DFT results

orthorhombic lutetium tantalum oxide LuTa₃O₉ (Pnma) by r2SCAN -> atomic volume 11.5 Å³ per atom
tetragonal Cs₂ScAlF₄Cl₄ (I4/mmm) by HSE06 -> atomic volume 22.6 Å³ per atom
monoclinic SnGe₄C (Cm) by PET-OMAD-S (machine-learned potential) -> atomic volume 20.1 Å³ per atom
orthorhombic magnesium nickel oxide Mg₂NiO₄ (Imma) by PBEsol -> atomic volume 10.1 Å³ per atom
2H-LiTaS2 (P63/mmc), -1% uniaxial strain along [1-100] by PET-OMAD-S (machine-learned potential) -> atomic volume 15.2 Å³ per atom
monoclinic intermetallic Li₇Mg₅Ni₄Ag₂ (Cm), -1% biaxial strain in the (001) plane by r2SCAN -> atomic volume 14.8 Å³ per atom
tetragonal ordered Ta₀.₅Nb₀.₅Sn₂ (I422), +1.5% biaxial strain in the (110) plane by r2SCAN -> atomic volume 22.8 Å³ per atom
MgNiC2 (P4/nmm) by r2SCAN -> atomic volume 10.3 Å³ per atom